zinc-blende GeSi, Pb substituting for Ge (Pb_Ge), ordered model, neutral, 1e20 defects/cm³ by PBEsol (partly with r²SCAN force constants) + T-matrix and Boltzmann transport (remark: the same calculation in r2SCAN missed its lab check; the real, disordered material conducts heat much less well) → lattice thermal conductivity κL at 200 K 54.6 W/(m K), lattice thermal conductivity κL at 400 K 32.7 W/(m K), lattice thermal conductivity κL at 600 K 24.1 W/(m K)
ZB GaAs, Mg interstitial (Mgᵢ), charge +2, no free-carrier scattering, 1e20 defects/cm³ by HSE06 (partly with r²SCAN force constants) + T-matrix and Boltzmann transport (remark: the same calculation in r2SCAN missed its lab check on dopants that give free carriers; the defect's scattering is probably a little low) → lattice thermal conductivity κL at 200 K 47.0 W/(m K), lattice thermal conductivity κL at 400 K 24.7 W/(m K), lattice thermal conductivity κL at 600 K 16.8 W/(m K)